At the DFT-r2SCAN level, LiCaSb [P-62m] shows a density of 3.72 g/cm³ and a cohesive energy of 3.17 eV/atom.

According to DFT-HSE06, the holmium tungsten oxide Ho$_6$WO$_{12}$ [R-3, no. 148] (remark: 4f levels left out) has a calculated least direct gap of 4.51 eV.

According to r2SCAN+rVV10, the magnesium hafnium boride Mg$_2$HfB$_6$ [P6/mmm, no. 191] has a net magnetic moment of 0.00 μB/atom.

According to a calculation of effective masses (r2SCAN on HSE06's structure, without spin-orbit coupling), chalcopyrite CuGaSe$_2$ [I-42d, no. 122] has a hole mass in the lightest direction of 0.48 mₑ, a hole mass in the heaviest direction of 0.80 mₑ, a holes' distance to the next band at their edge of 0.12 eV, an electrons' least distance to the next band, among the states near their edge of 1.55 eV, a holes' least distance to the next band, among the states near their edge of 0.04 eV and a mean mass of the heavier carrier in r2SCAN of 0.66 mₑ. In experiments on it, the hole mass is 1.2 m_e.

At the DFT-r2SCAN level, the titanium indium aluminum nitride Ti$_4$InAlN$_2$ [P-3m1, no. 164] shows a root-mean-square Fermi velocity of 3.57 10⁵ m/s.

At the PBEsol, from the optical spectrum level, intermetallic LiPtAl$_2$ [Fm-3m, no. 225] (wavelength: 800, thickness: 10) shows a plasma energy of the free electrons of 7.01 eV.

At the DFT-PBEsol level, CaTaN2 [P63/mmc] shows a calculated band gap of 0.00 eV.

According to r2SCAN+rVV10, C$_2$I$_2$SeY$_4$ [P-3m1, no. 164] has a formation energy of -1.30 eV/atom.

According to DFT-r2SCAN, intermetallic LaGa$_2$ [P6/mmm, no. 191] has a logarithmic mean energy of the phonons that couple in r2SCAN of 8.8 meV, a London penetration depth without defects in r2SCAN of 67 nm, a coherence length without defects in r2SCAN of 169 nm, a spread of the superconducting gap over the Fermi surface in r2SCAN of 45 % and a product of λ and the phonons' mean square energy in r2SCAN of 87 meV².

At the r2SCANh level, the sodium lithium hydride NaLi$_2$H$_3$ [P-3m1, no. 164] shows a volume of 9.9 Å³/atom.

At the DFT-HSE06 level, the sodium titanium oxide Na$_2$TiO$_3$ [C2/m, no. 12] shows an electronic permittivity of 3.42, a lowest optical vibration at Γ of 86 cm⁻¹, a highest vibration at Γ, with the longitudinal shift of 865 cm⁻¹, a static birefringence of 8.85 and a lowest polar vibration of 88 cm⁻¹.

At the DFT-r2SCAN level, Ca2Mg4Cd5 [Ibam] shows a formation energy of -0.19 eV/atom.